DFT results

VNbPbO$_6$ (P3) was studied in DFT-r2SCAN, where its electron DOS effective mass equals 8.7 m_0, its N$_C$ (300 K) equals 6.4e+20 cm⁻³, its energy distance from the lowest conduction band to the next equals 0.05 eV, its hole effective mass m$_h$* equals 1.1 m_0, its valence band DOS mass equals 1.1 m_0 and its effective density of states at the valence band edge at 300 K equals 2.9e+19 cm⁻³. CdBi$_4$Se$_7$ (P$\bar{3}$m1) was studied in r2SCAN+rVV10, where its electron DOS effective mass equals 0.21 m_0, its N$_C$ (300 K) equals 2.4e+18 cm⁻³, its energy distance from the lowest conduction band to the next equals 0.04 eV, its hole effective mass m$_h$* equals 0.53 m_0, its valence band DOS mass equals 0.48 m_0 and its effective density of states at the valence band edge at 300 K equals 8.3e+18 cm⁻³. LiB5O7(OH)2 (P21/c) was studied in DFT-r2SCAN, where its electron DOS effective mass equals 0.62 m_0, its N$_C$ (300 K) equals 1.2e+19 cm⁻³, its energy distance from the lowest conduction band to the next equals 0.55 eV, its hole effective mass m$_h$* equals 15 m_0, its valence band DOS mass equals 17 m_0 and its effective density of states at the valence band edge at 300 K equals 1.8e+21 cm⁻³. Cu3Mn(SeO3)4 (P-1) was studied in r2SCAN+U, where its electron DOS effective mass equals 3.5 m_0, its N$_C$ (300 K) equals 1.6e+20 cm⁻³, its spacing of the two lowest conduction bands in the spin channel of the CBM equals 0.19 eV, its opposite-spin CB edge relative to the overall CB minimum equals 2.87 eV, its hole effective mass m$_h$* equals 4.4 m_0 and its valence band DOS mass equals 5.0 m_0. Within r2SCAN+rVV10, C$_{18}$H$_{17}$N$_3$O (P2$_1$) is found to have an electron DOS effective mass of 17 m_0, a N$_C$ (300 K) of 1.7e+21 cm⁻³, an energy distance from the lowest conduction band to the next of 0.00 eV, a hole effective mass m$_h$* of 34 m_0, a valence band DOS mass of 14 m_0 and an effective density of states at the valence band edge at 300 K of 1.3e+21 cm⁻³. Within r2SCAN+rVV10, C$_{14}$H$_4$N$_4$O$_2$S$_2$ (P2$_1$/c) is found to have an electron DOS effective mass of 6.8 m_0, a N$_C$ (300 K) of 4.4e+20 cm⁻³, an energy distance from the lowest conduction band to the next of 0.00 eV, a hole effective mass m$_h$* of 4.1 m_0, a valence band DOS mass of 3.9 m_0 and an effective density of states at the valence band edge at 300 K of 2e+20 cm⁻³. Within r2SCAN+rVV10, Ta$_3$SIBr$_6$ (P3m1) is found to have an electron DOS effective mass of 6.4 m_0, a N$_C$ (300 K) of 4e+20 cm⁻³, an energy distance from the lowest conduction band to the next of 0.94 eV, a hole effective mass m$_h$* of 6.4 m_0, a valence band DOS mass of 11 m_0 and an effective density of states at the valence band edge at 300 K of 9.8e+20 cm⁻³. MgNa$_2$Po$_2$ (Ibam) was studied in r2SCAN+rVV10, where its electron DOS effective mass equals 0.14 m_0, its N$_C$ (300 K) equals 1.3e+18 cm⁻³, its energy distance from the lowest conduction band to the next equals 0.77 eV, its hole effective mass m$_h$* equals 0.86 m_0, its valence band DOS mass equals 2.5 m_0 and its effective density of states at the valence band edge at 300 K equals 1e+20 cm⁻³.